DFT results

formula  case  functional  remark  result
silicon (Si)  pair made of a substitutional boron dopant and manganese at an interstitial site, charge 0, spin 2, about Cs symmetry, nucleus: Mn with 1 B at 2.25 Å and 9 Si at 2.41 to 2.81 Å, part of the defect and with the most spin  DD-PBE0 on HSE06 geometries  not checked against measurements  e²Qq/h (⁵⁵Mn) -33.4 MHz
F occupying the oxygen site in amorphous 3:2:1 In-Ga-Zn oxide  at an O site originally bonded to Ga at 1.85 Å, Ga at 1.97 Å, In at 2.25 Å, In at 2.63 Å  DD-PBE0  a learned potential made the glass; not checked against measurements; one site in one model  energy of reaction of ½F2 with the oxygen vacancy of charge 0 to give a filled site of charge +1 (Fermi level at the bottom of the conduction band, negative if energetically favourable) -3.83 eV; energy of reaction of ½F2 with the oxygen vacancy of charge +2 to give a filled site of charge +1 (Fermi level at the bottom of the conduction band, negative if energetically favourable) -4.31 eV